Simulation summary

Within r2SCAN, Sb on the Si site at the Σ11 (113)[1-10] symmetric tilt grain boundary in fluorite CoSi2 (most compressed Si substitutional site, solute coverage 1/0.94 nm⁻²) (remark: not checked against measurements) is found to have a solute binding energy relative to a substitutional site in bulk CoSi2, negative if bound of 1.05 eV.